Simulation summary

compound & symmetry & case & method & remark & result & experimental value \\
\hline
Ba2O(SO4) & C2/m & - & r2SCAN & - & calculated band-gap energy 4.00 eV & - \\
NaBa3BiO6 & #167 & - & r2SCAN & - & hole polaron level above the VBM 1.68 eV; self-trapping energy for holes 0.509 eV & - \\
PbAs2O6 & #162 & neutral vacant O site, in the oxygen-rich limit & r2SCAN & - & E_form 3.92 eV & - \\
La8RuV7O32 & P1 & - & HSE06 & - & D_calc 5.16 g/cm³; formation energy ΔEcp relative to the most competing phases 41 meV/atom & - \\
V2WMo & #225 & - & r2SCAN & - & shear modulus 64 GPa; Young's modulus E 176 GPa & - \\
MgMoO4 & #88 & - & HSE06 & - & E_form -2.21 eV atom⁻¹ & MgMoO4 (C2/m): formation enthalpy -329.9 kcal/mol, or -2.384 eV/atom (298 K) \\
LuAlO3 & #185 & - & r²SCAN+U, at the ground state's structure & - & estimated depth of the Ce³⁺ 5d level below the conduction band edge -0.04 eV & - \\
Cs3Te2S & #12 & - & r²SCAN+rVV10 & - & mean atomic volume 47.0 Å3/atom & - \\
CdSn7(SCN)8F8 & #8 & - & HSE06+D3 & - & calculated SOC-corrected band gap 3.35 eV; D_calc 3.44 g/cm³; formation energy ΔEcp relative to the most competing phases 305 meV/atom & - \\
Ag2CuSbTe4 & I-42m & (102) surface & r²SCAN+rVV10 & - & work function 5.26 eV & - \\
AsTeSe2 & #1 & - & vdW-DF-cx & - & mean atomic volume 28.3 Å3/atom & - \\
Mn6FeZnN2 & #123 & (001) surface plane & r2SCAN & - & specific surface energy 1.36 J/m^2 & - \\
TbTh31 & #221 & - & r2SCAN & 4f moments left out & net magnetic moment μ 0.00 μB/atom & - \\
Hf5ZrN5 & #12 & (101) surface plane & r2SCAN & - & specific surface energy 1.72 J/m^2 & - \\
HfZrO & #14 & (11-1) surface plane & r2SCAN & - & specific surface energy 2.11 J/m^2 & - \\
AgInSeS & #24 & - & r²SCAN+rVV10 & - & lowest E_f (antisite pair) 1.07 eV & - \\
PbBiVO5 & #12 & - & the study of doping limits (r²SCAN, against HSE06's band edges) & - & upper limit of the Fermi level under n-type doping, measured down from the CBM 1.23 eV; EF − EV at the p-type doping limit 1.65 eV & - \\
ScPd6Sn & Fm-3m & (111) surface & r2SCAN & - & specific surface energy 1.42 J/m^2 & - \\
TlTa63N64 & #225 & spin polarisation off & r2SCAN & - & mean atomic volume 10.8 Å3/atom & - \\
BaPbGeO4 & P212121 & - & r2SCAN & - & D_calc 6.53 g/cm³; formation energy ΔEcp relative to the most competing phases -3 meV/atom; crystal binding energy relative to isolated atoms 5.02 eV atom⁻¹ & - \\
NiIr3Si2 & #115 & interstitial He & r2SCAN & in a cell of 12 atoms & binding energy (BE) of one additional He atom -2.39 eV; excess volume of the cell with one added He atom over the pristine cell 3.6 Å³ & - \\
SrLaAl4 & #166 & - & r2SCAN & - & E_form -0.41 eV atom⁻¹ & - \\
TiAuAl2 & #123 & - & r2SCAN & - & shear modulus 50 GPa; Young's modulus E 134 GPa & - \\
KAg15Al16Te8Se24 & #1 & - & HSEsol & - & calculated band-gap energy 2.16 eV & - \\
WMo8 & #139 & - & r2SCAN & - & shear modulus 130 GPa; Young's modulus E 339 GPa & - \\
Cd5Te4S & #44 & - & DD-r²SCANH with spin-orbit coupling & - & calculated band-gap energy 1.49 eV & - \\
Ti5OsNb18O36 & #143 & - & r²SCAN+U & the magnetic order is undecided & largest atomic magnetic moment 0.78 μ_B; saturation magnetization 0.03 T; energy advantage of parallel spin alignment over the best alternative arrangement 0.0 meV per magnetic atom & - \\
Pt2Sn3 & #194 & (10-10) surface plane & r2SCAN & - & r²SCAN adsorption energy of CO -0.91 eV & - \\
Fe2Pt & #139 & - & r2SCAN & - & average energy of a set of vacancies 0.98 eV & - \\
Li4Cr3Ti3V2O16 & P1 & - & r2SCAN & - & E_form -2.77 eV atom⁻¹ & - \\
Sc6GaS4 & #63 & - & PBEsol & - & bulk modulus B 98 GPa & - \\
Ni7GeC32O32 & #146 & spin polarisation off & r²SCAN+rVV10 & - & mean atomic volume 15.9 Å3/atom & - \\